Simulation summary

1. hydroxylated MgO(111) surface with 13.1 bridging OH groups per nm², Cl atom (bonded to Si; accepting 2 H bonds from O; Cl-Si 2.25 Å) of intact adsorbed SiH2Cl2, coverage 1.09 per nm²: r2SCAN+rVV10 (remark: at best metastable, as a reacted form is lower; a bond of the surface opens) min. accepted H-bond length (H···A, donor O) 2.21 angstrom, height relative to the topmost heavy atom of the surface before adsorption 2.7 angstrom